{"formula": "Mn2PbF6", "sg": "Pmn21, No. 31", "xc": "r2SCAN+U with spin-orbit coupling", "canting angle [deg]": 0.17, "weak FM moment per magnetic site [μ_B]": 0.014}
{"formula": "RuGaO4", "sg": "P2/c, No. 13", "xc": "r²SCAN", "maximum local magnetic moment [μ_B]": 1.41, "net magnetization [T]": 0.00, "E(lowest non-FM order) − E(FM) [meV per magnetic atom]": -58}
{"formula": "LiCrHP2O7", "sg": "P-1", "xc": "r2SCAN+U", "calculated Eg (direct) [eV]": 2.57}
{"formula": "CsCuTe3", "sg": "C2/c", "case": "(110) surface", "xc": "r2SCAN+rVV10", "remark": "perhaps lowered by a distortion", "surface formation energy [J/m²]": 0.29}
{"formula": "TiIn2C", "sg": "Cmcm", "xc": "r²SCAN", "volume [Å³/atom]": 18.3}
{"formula": "TiSbCO5", "sg": "C2/m, No. 12", "xc": "r2SCAN+U+rVV10", "volume [Å³/atom]": 12.2}
{"formula": "Ga2B3", "sg": "P-1, No. 2", "xc": "r²SCAN", "heat of formation [eV atom⁻¹]": 0.07}
{"formula": "WCaSrO5", "sg": "P212121, No. 19", "xc": "r²SCAN", "calculated Eg [eV]": 3.73}
{"formula": "Nb6CrO4", "sg": "I4mm, No. 107", "xc": "r²SCAN", "heat of formation [eV atom⁻¹]": -1.55}
{"formula": "AlY2Si2", "sg": "Immm, No. 71", "xc": "r²SCAN", "heat of formation [eV atom⁻¹]": -0.77}
{"formula": "Sn2AuSiAs3", "sg": "Pc, No. 7", "xc": "r2SCAN+rVV10", "volume [Å³/atom]": 23.9}
{"formula": "W2OsCrNa4O12", "sg": "P-1, No. 2", "xc": "r2SCAN+U", "net spin moment [μ_B/atom]": 0.00}
{"formula": "V13O16", "sg": "C2, No. 5", "xc": "r²SCAN", "maximum local magnetic moment [μ_B]": 1.99, "net magnetization [T]": 0.00, "E(lowest non-FM order) − E(FM) [meV per magnetic atom]": -226}
{"formula": "GaFe3Sc3Ge2", "sg": "P-62m, No. 189", "xc": "r²SCAN", "calculated Eg [eV]": 0.00}
{"formula": "SnZnBaSe4", "sg": "P4/nbm, No. 125", "xc": "r²SCAN", "heat of formation [eV atom⁻¹]": -1.15}
{"formula": "Ta6ScGe", "sg": "P-1, No. 2", "xc": "r²SCAN", "volume [Å³/atom]": 18.4}